Simulation summary

1. MoCuO4-III(010) slab, 9.7 Å thick: GGA-PBEsol (remark: not the ground state) valence band maximum below the vacuum level 6.57 eV
2. TlMgCsTe2(010) slab (C2/m, monoclinic), 4.7 Å thick: HSEsol valence band maximum below the vacuum level 4.36 eV
3. Ge2Si5C(010) slab (Cm, monoclinic), 5.5 Å thick: HSEsol (remark: doubtful: the cells may differ in a second way, such as a distortion that only some of them made, so their differences needn't come from the stated change) valence band maximum below the vacuum level 5.16 eV
4. MnCa2Br6 (C2/m, monoclinic), atomically thin sheet, 2L: HSE06 valence band maximum below the vacuum level 7.56 eV
5. chalcopyrite AgInSe2 (I-42d), (110) surface, 4.3 Å film: GGA-PBEsol valence band maximum below the vacuum level 5.85 eV
6. CdSiN2(010) slab (Pna2_1, orthorhombic), 16.7 Å thick: r2SCAN+SOC valence band maximum below the vacuum level 5.72 eV
7. MgK2GeS4(100) slab (C2, monoclinic), 7.1 Å thick: r2SCAN+D3(BJ) valence band maximum below the vacuum level 4.83 eV
8. BaAlSnH (P3m1), (11-20) surface, 11.4 Å film: vdW-DF-cx valence band maximum below the vacuum level 3.87 eV